formula, symmetry, method, remark, magnetic moment [μ_B/atom]
ZrBeB, P6̄m2, r²SCAN, -, 0.00
Fe₂CrRuO₆, R3, r2SCAN+U, -, 0.40
Dy₄Te₃S₄, C2/m, r²SCAN, 4f moments left out, 0.00
Mg₂Fe₂O₅, Cmcm, r2SCAN+U, -, 0.00
Cs₃LaF₆, C2/m, r²SCAN, -, 0.00
RbCuCl₃, Pnma, r²SCAN, the magnetic order is undecided, 0.20
Cd₃GaSb₃, Cm, r2SCAN+rVV10, -, 0.00
TaO₂F, P3₁21, r²SCAN, -, 0.00
KCd₂AlS₄, I4̄2m, r2SCAN+rVV10, -, 0.00
NaGd(CO₃)₂, Pmc2₁, r²SCAN, the magnetic order is undecided, 0.00
Ti₄Nb₉, I4/m, r²SCAN, the magnetic order is undecided, 0.12
MgAlAsSe, P3m1, HSE06, -, 0.00
ZrPt₄, P4/m, PBE, -, 0.00
CsCuHgS₂, I4̄m2, r²SCAN, -, 0.00
BPH2F6, P1, r2SCAN+D4, -, 0.00
PtSbTe, P2₁3, r2SCAN+rVV10, -, 0.00